DFT-PBEsol predicts that the band of the Si-O stretch of O bonded to Hf and Si (mixed with the Hf-O stretch of O bonded to Hf and Si; one mode per cell) at the reacting site before the step O-HfCl2(OH)* + H2O → O-HfCl(OH)2* + HCl (earlier: HfCl4 binds at O-H and loses Cl as HCl, then H2O replaces the grafted group's Cl with OH, releasing HCl) on (101)-oriented alpha-cristobalite SiO2 with 4.9 Q3 Si-OH surface sites per nm² (lateral cell size 1.6 nm²) has a mean length of the stretching bonds of 1.632 Å.